Computed values

Ta2B (I4/mcm, #140) / LDA (remark: doubtful: it includes the strain energy of another functional's geometry) / formation energy -0.53 eV per atom
Zr4C2SO (R-3m) / PBEsol / formation energy -1.65 eV per atom
GeAs4S7 (P-3m1) / vdW-DF3-opt1 / formation energy -0.25 eV per atom
Hf2MnAu9 (P4/mmm, #123) / PBEsol / formation energy -0.15 eV per atom